When gaseous RhI3 (name: rhodium triiodide) is calculated with PBE0-D3(BJ)//ωB97X-D3(BJ) (remark: a ground state's spin is unsure), the relative electronic energy of the triplet (singlet = 0) is 0.11 eV.
When gaseous Mo(NtBu)(NMe2)2 (name: (tert-butylimido)bis(dimethylamido)molybdenum) is calculated with r²SCAN-D4//ωB97X-D3(BJ) (remark: a ground state's spin is unsure), the relative electronic energy of the triplet (singlet = 0) is 0.02 eV.